Q: What does PET-OMAD-S+D3(BJ) (machine-learned potential) give for WMoS2Se2 in P-6m2?
A: The Voigt–Reuss–Hill shear modulus is 50.55 GPa, the Young's modulus (Voigt–Reuss–Hill average) is 124.8 GPa, the elastic stiffness c11 is 225.9 GPa, the elastic stiffness c12 is 62.69 GPa, the elastic stiffness c13 is 23.37 GPa and the elastic stiffness c33 is 102.2 GPa.